tetragonal ordered Cs0.2Rb0.8Br in I4/mmm; PET-OMat-S (machine-learned potential) (remark: without LO-TO splitting); highest Γ-point phonon frequency: 101 cm-1
tetragonal ScTi4Ir5(110) in P4/mmm, 8.3 Å film; HSE; work function Φ: 4.44 eV